Relaxed structures from a DFT study of the reaction AlMe2* → AlMe* + Me* (further dissociation; following AlMe3 → AlMe2* + Me*; the grafted Al is bonded to two Al of the surface) on bare Al(111)

They can include metastable forms and reference structures, such as a clean host or a free molecule. Learned potentials proposed many of the starting structures, and made any amorphous part.

A slab (Al65C3H9), relaxed in r2SCAN+rVV10 with the first 32 atoms held:
77
Lattice="11.281 0 0 -5.6405 9.7696 0 0 0 25" pbc="T T F"
Al 0 1.628 6
Al 2.82 1.628 6
Al 5.64 1.628 6
Al 8.461 1.628 6
Al -1.41 4.071 6
Al 1.41 4.071 6
Al 4.23 4.071 6
Al 7.051 4.071 6
Al -2.82 6.513 6
Al 0 6.513 6
Al 2.82 6.513 6
Al 5.64 6.513 6
Al -4.23 8.956 6
Al -1.41 8.956 6
Al 1.41 8.956 6
Al 4.23 8.956 6
Al 1.41 0.814 8.303
Al 4.23 0.814 8.303
Al 7.051 0.814 8.303
Al 9.871 0.814 8.303
Al 0 3.257 8.303
Al 2.82 3.257 8.303
Al 5.64 3.257 8.303
Al 8.461 3.257 8.303
Al -1.41 5.699 8.303
Al 1.41 5.699 8.303
Al 4.23 5.699 8.303
Al 7.051 5.699 8.303
Al -2.82 8.141 8.303
Al 0 8.141 8.303
Al 2.82 8.141 8.303
Al 5.64 8.141 8.303
Al 0.005 0 10.568
Al 4.228 2.437 10.582
Al 7.045 2.44 10.565
Al 9.864 2.442 10.569
Al 1.405 2.483 10.609
Al -2.821 4.886 10.58
Al 0.029 4.868 10.606
Al 2.789 4.867 10.601
Al 5.641 4.892 10.577
Al -4.225 7.325 10.573
Al -1.413 7.323 10.593
Al 1.406 7.329 10.569
Al 4.236 7.326 10.576
Al -2.813 9.765 10.614
Al -0.013 9.764 10.597
Al 2.819 9.768 10.576
Al -0.023 1.624 12.856
Al 5.653 1.633 12.868
Al 8.455 1.62 12.875
Al 2.798 1.659 12.873
Al -1.423 4.057 12.863
Al 4.233 4.071 12.859
Al 7.046 4.069 12.883
Al -2.83 6.498 12.896
Al 0.011 6.501 12.861
Al 2.816 6.518 12.859
Al 5.647 6.514 12.886
Al -4.237 8.943 12.864
Al 1.411 8.958 12.888
Al 4.229 8.955 12.882
Al -1.396 8.911 12.963
Al 1.399 4.081 13.425
Al 3.937 0.702 15.202
C 1.399 4.051 15.43
H 6.402 1.61 15.693
H 1.276 3.03 15.804
H 2.339 4.446 15.825
H 0.583 4.657 15.833
H -4.061 9.521 15.882
C 5.421 1.578 16.17
C 2.497 0.062 16.385
H 5.137 2.611 16.401
H -2.777 8.978 16.966
H 2.24 0.852 17.099
H 5.537 1.053 17.126

A slab (Al65C3H9), relaxed in r2SCAN+rVV10 with the first 32 atoms held:
77
Lattice="11.281 0 0 -5.6405 9.7696 0 0 0 25" pbc="T T F"
Al 0 1.628 6
Al 2.82 1.628 6
Al 5.64 1.628 6
Al 8.461 1.628 6
Al -1.41 4.071 6
Al 1.41 4.071 6
Al 4.23 4.071 6
Al 7.051 4.071 6
Al -2.82 6.513 6
Al 0 6.513 6
Al 2.82 6.513 6
Al 5.64 6.513 6
Al -4.23 8.956 6
Al -1.41 8.956 6
Al 1.41 8.956 6
Al 4.23 8.956 6
Al 1.41 0.814 8.303
Al 4.23 0.814 8.303
Al 7.051 0.814 8.303
Al 9.871 0.814 8.303
Al 0 3.257 8.303
Al 2.82 3.257 8.303
Al 5.64 3.257 8.303
Al 8.461 3.257 8.303
Al -1.41 5.699 8.303
Al 1.41 5.699 8.303
Al 4.23 5.699 8.303
Al 7.051 5.699 8.303
Al -2.82 8.141 8.303
Al 0 8.141 8.303
Al 2.82 8.141 8.303
Al 5.64 8.141 8.303
Al 0.006 0.004 10.581
Al 5.632 0.035 10.608
Al 8.464 0.003 10.56
Al 4.263 2.425 10.587
Al 7.018 2.423 10.593
Al 9.867 2.447 10.562
Al 1.398 2.481 10.611
Al -2.816 4.887 10.573
Al 0.027 4.867 10.596
Al 2.785 4.861 10.59
Al 5.645 4.893 10.561
Al -4.223 7.327 10.583
Al -1.42 7.321 10.585
Al 1.402 7.331 10.552
Al 4.239 7.327 10.564
Al -2.827 9.76 10.638
Al 8.457 1.621 12.834
Al 2.83 1.705 12.83
Al 4.254 4.081 12.817
Al 7.052 4.073 12.841
Al 0.014 6.499 12.841
Al 2.819 6.522 12.828
Al 1.426 8.963 12.843
Al -0.032 1.635 12.866
Al -1.409 4.066 12.851
Al -2.827 6.485 12.897
Al 5.636 6.506 12.881
Al -4.309 8.905 12.899
Al -1.345 8.908 12.899
Al 4.215 8.951 12.87
Al 1.401 4.085 13.381
Al 5.662 1.632 13.455
Al 2.799 0.031 14.857
C 1.448 4.092 15.387
C 5.79 1.751 15.454
H 6.711 2.267 15.741
H 1.349 3.077 15.782
H 2.392 4.505 15.754
H 0.634 4.695 15.797
H 5.807 0.761 15.917
H 4.951 2.313 15.875
C 2.682 0.112 16.807
H 1.785 0.659 17.107
H 3.549 0.61 17.242
H -3.024 8.874 17.225

A slab (Al65C3H9), relaxed in r2SCAN+rVV10 with the first 32 atoms held:
77
Lattice="11.281 0 0 -5.6405 9.7696 0 0 0 25" pbc="T T F"
Al 0 1.628 6
Al 2.82 1.628 6
Al 5.64 1.628 6
Al 8.461 1.628 6
Al -1.41 4.071 6
Al 1.41 4.071 6
Al 4.23 4.071 6
Al 7.051 4.071 6
Al -2.82 6.513 6
Al 0 6.513 6
Al 2.82 6.513 6
Al 5.64 6.513 6
Al -4.23 8.956 6
Al -1.41 8.956 6
Al 1.41 8.956 6
Al 4.23 8.956 6
Al 1.41 0.814 8.303
Al 4.23 0.814 8.303
Al 7.051 0.814 8.303
Al 9.871 0.814 8.303
Al 0 3.257 8.303
Al 2.82 3.257 8.303
Al 5.64 3.257 8.303
Al 8.461 3.257 8.303
Al -1.41 5.699 8.303
Al 1.41 5.699 8.303
Al 4.23 5.699 8.303
Al 7.051 5.699 8.303
Al -2.82 8.141 8.303
Al 0 8.141 8.303
Al 2.82 8.141 8.303
Al 5.64 8.141 8.303
Al 0.008 0.003 10.582
Al 5.633 0.036 10.607
Al 8.464 0.003 10.56
Al 4.263 2.425 10.587
Al 7.018 2.423 10.591
Al 9.866 2.447 10.561
Al 1.397 2.482 10.609
Al -2.817 4.887 10.574
Al 0.028 4.867 10.598
Al 2.786 4.862 10.59
Al 5.645 4.894 10.562
Al -4.222 7.329 10.586
Al -1.42 7.319 10.582
Al 1.403 7.331 10.552
Al 4.24 7.328 10.565
Al -2.828 9.76 10.638
Al 8.453 1.622 12.835
Al 2.826 1.707 12.826
Al 4.254 4.082 12.818
Al 7.049 4.071 12.842
Al 0.015 6.5 12.84
Al 2.821 6.522 12.829
Al 1.428 8.964 12.842
Al -0.036 1.636 12.862
Al -1.411 4.066 12.851
Al -2.827 6.484 12.897
Al 5.638 6.509 12.883
Al -4.301 8.912 12.913
Al -1.342 8.905 12.89
Al 4.218 8.952 12.871
Al 1.4 4.086 13.377
Al 5.654 1.629 13.464
Al 2.832 0.042 14.86
C 1.434 4.081 15.384
C 5.777 1.745 15.464
H 6.697 2.263 15.752
H 1.302 3.067 15.772
H 2.386 4.466 15.76
H 0.634 4.704 15.792
H 5.797 0.755 15.927
H 4.937 2.304 15.886
C 2.798 0.156 16.812
H 2.815 1.198 17.139
H -1.979 9.42 17.248
H -3.748 9.458 17.205

A slab (Al65C3H9), relaxed in r2SCAN+rVV10 with the first 32 atoms held:
77
Lattice="11.281 0 0 -5.6405 9.7696 0 0 0 25" pbc="T T F"
Al 0 1.628 6
Al 2.82 1.628 6
Al 5.64 1.628 6
Al 8.461 1.628 6
Al -1.41 4.071 6
Al 1.41 4.071 6
Al 4.23 4.071 6
Al 7.051 4.071 6
Al -2.82 6.513 6
Al 0 6.513 6
Al 2.82 6.513 6
Al 5.64 6.513 6
Al -4.23 8.956 6
Al -1.41 8.956 6
Al 1.41 8.956 6
Al 4.23 8.956 6
Al 1.41 0.814 8.303
Al 4.23 0.814 8.303
Al 7.051 0.814 8.303
Al 9.871 0.814 8.303
Al 0 3.257 8.303
Al 2.82 3.257 8.303
Al 5.64 3.257 8.303
Al 8.461 3.257 8.303
Al -1.41 5.699 8.303
Al 1.41 5.699 8.303
Al 4.23 5.699 8.303
Al 7.051 5.699 8.303
Al -2.82 8.141 8.303
Al 0 8.141 8.303
Al 2.82 8.141 8.303
Al 5.64 8.141 8.303
Al 0.01 0.006 10.565
Al 8.456 0.009 10.563
Al -1.413 2.448 10.564
Al 4.232 2.444 10.636
Al 1.407 2.481 10.608
Al 7.053 2.452 10.58
Al -2.813 4.889 10.573
Al 0.028 4.865 10.596
Al 2.788 4.862 10.605
Al 5.65 4.883 10.581
Al -4.228 7.323 10.564
Al 1.408 7.326 10.554
Al 4.236 7.32 10.563
Al -1.414 7.362 10.598
Al -2.789 9.748 10.607
Al -0.036 9.754 10.604
Al -1.409 4.064 12.846
Al -2.824 6.512 12.847
Al 0.008 6.515 12.82
Al 2.815 6.529 12.846
Al -4.234 8.932 12.849
Al 1.419 8.941 12.847
Al -0.022 1.635 12.852
Al 2.747 1.586 12.867
Al 5.724 1.584 12.872
Al 8.479 1.627 12.873
Al 7.081 4.086 12.895
Al 4.234 4.166 12.874
Al 5.651 6.528 12.875
Al 4.234 8.957 12.85
Al 1.392 4.088 13.466
Al -1.405 8.932 13.461
Al 4.241 2.446 14.84
C 1.265 4.17 15.465
C -1.399 8.768 15.46
H -1.325 7.715 15.748
H 0.345 4.684 15.761
H 1.245 3.173 15.914
H 2.105 4.723 15.896
H -2.318 9.167 15.898
H -0.55 9.293 15.908
C 4.268 2.449 16.794
H 3.522 1.761 17.196
H 5.249 2.138 17.162
H 4.057 3.448 17.181

A slab (Al65C3H9), relaxed in r2SCAN+rVV10 with the first 32 atoms held:
77
Lattice="11.281 0 0 -5.6405 9.7696 0 0 0 25" pbc="T T F"
Al 0 1.628 6
Al 2.82 1.628 6
Al 5.64 1.628 6
Al 8.461 1.628 6
Al -1.41 4.071 6
Al 1.41 4.071 6
Al 4.23 4.071 6
Al 7.051 4.071 6
Al -2.82 6.513 6
Al 0 6.513 6
Al 2.82 6.513 6
Al 5.64 6.513 6
Al -4.23 8.956 6
Al -1.41 8.956 6
Al 1.41 8.956 6
Al 4.23 8.956 6
Al 1.41 0.814 8.303
Al 4.23 0.814 8.303
Al 7.051 0.814 8.303
Al 9.871 0.814 8.303
Al 0 3.257 8.303
Al 2.82 3.257 8.303
Al 5.64 3.257 8.303
Al 8.461 3.257 8.303
Al -1.41 5.699 8.303
Al 1.41 5.699 8.303
Al 4.23 5.699 8.303
Al 7.051 5.699 8.303
Al -2.82 8.141 8.303
Al 0 8.141 8.303
Al 2.82 8.141 8.303
Al 5.64 8.141 8.303
Al 5.665 0.041 10.549
Al 8.476 0.007 10.566
Al -1.407 2.436 10.563
Al 4.25 2.43 10.571
Al 7.018 2.424 10.581
Al 1.397 2.483 10.594
Al 0.018 4.887 10.64
Al 2.766 4.88 10.595
Al 5.626 4.899 10.557
Al 8.463 4.864 10.557
Al -4.23 7.332 10.613
Al -1.432 7.323 10.645
Al 1.381 7.338 10.582
Al 4.224 7.333 10.576
Al -5.619 9.754 10.594
Al -2.84 9.766 10.598
Al 2.815 1.687 12.831
Al -1.409 3.995 12.841
Al 6.995 4.01 12.827
Al 4.206 4.086 12.816
Al 2.76 6.547 12.849
Al 1.465 9.013 12.841
Al -1.311 9.175 12.794
Al 0.028 1.589 12.861
Al 8.474 1.614 12.854
Al -2.942 6.333 12.872
Al 5.589 6.504 12.886
Al 4.281 8.942 12.891
Al -0.095 6.584 12.979
Al -4.137 8.894 13.026
Al 1.357 4.112 13.391
Al 5.669 1.693 13.532
Al -1.99 7.719 14.801
C 1.422 4.086 15.396
C 5.631 1.686 15.53
H 1.399 3.061 15.776
H 0.566 4.622 15.816
H 2.334 4.563 15.767
H 5.775 0.675 15.922
H 4.67 2.058 15.898
H 6.418 2.324 15.942
C -1.929 7.827 16.753
H -0.982 7.436 17.132
H -2.022 8.865 17.082
H -2.74 7.251 17.204
